Computed values

vacancy-compensated Gd-doped Pca2₁ HfO2, Gd on 6.25% of cation sites and vacancies on 1.56% of O sites, (001) film at -3% biaxial strain, one quasi-random Hf30Gd2O63 cell, lowest unconstrained path found for polarization reversal in 32 formula units by r2SCAN (remark: not checked against measurements; the path passes a structure below both polar states) => switching barrier 25.0 meV per formula unit
baddeleyite-type HfO2, N_O-N_O associate, on the O site with 3 Hf neighbours at a mean 2.08 Å and the O site with 3 Hf neighbours at a mean 2.08 Å, net spin 0 μB at charge 0 and 1 μB at charge -1, in a metastable form at charge -1 by HISS + one-dimensional multiphonon theory with HSE06 coupling (remark: it has rearranged away from the named sites; one charge is never the lowest (negative U); such values missed their lab check badly, and real capture can be far faster) => direct multiphonon capture cross-section at 300 K (electron capture at charge 0) 8.5e-16 cm²
gaseous BCl2(hfac), name: dichloro(hexafluoroacetylacetonato)borane by ωB97M-V//ωB97X-D3(BJ) => C 2p share of the extra electron's orbital in the relaxed anion 66 %, O 2p share of the extra electron's orbital in the relaxed anion 24 %, F 2p share of the extra electron's orbital in the relaxed anion 5 %, root-mean-square radius of the extra electron's orbital in the relaxed anion 1.9 Å
Li substituting for Ta in amorphous Ta4N, mean over sites by PBEsol on r2SCAN geometries (remark: not checked against measurements; a learned potential made the glass; only 1 site gave a value; sites were chosen for an easy hop of the host's atom) => activation energy of the vacancy hop relative to Ta's own (barrier difference less binding) -1.03 eV
corundum (Al2O3), C_O-N_O associate, charge +2, C1 symmetry by RPBE at r2SCAN's lattice => bond length C-N (at the defect) 1.415 Å
rutile SnO2, clean (110) surface, ordered monolayer of the phosphonic acid C11H23O3P (R-PO(OH)2 → RPO3H* + H*, R = undec-10-enyl, H* on a surface anion), 2.33 molecules per nm², 1 per cell by optB88-vdW on rev-vdW-DF2 geometries (remark: not checked against measurements; sensitive to the slab's thickness; protons moved, so the layer isn't quite the equation's product) => reaction energy per molecule (from the uncoated surface and the gas, negative if favourable) -4.87 eV
conversion of Si(CH3)2(OSiH3)(CH2CH3) and HF to SiF(CH3)2(CH2CH3) and SiH3(OH) in an aqueous medium, undissociated molecules at 1 mol/L in pure water, no explicit solvent by PBE0-D3(BJ)/SMD//B3LYP-D4 (remark: checked against only a few measurements; the continuum hydrates HF too weakly) => Gibbs energy of reaction at 25 °C -32.9 kJ/mol
Ga-Zn-O in the amorphous phase (Ga:Zn at. ratio 5:1), O atom (bonded to 3 Ga and 1 Zn at 1.86 to 2.23 Å), defect-free, quenched sample 3 by HSE06 on r2SCAN geometries (remark: such values missed their lab check; a learned potential made the glass) => quadrupole coupling C_Q of ¹⁷O 3.55 MHz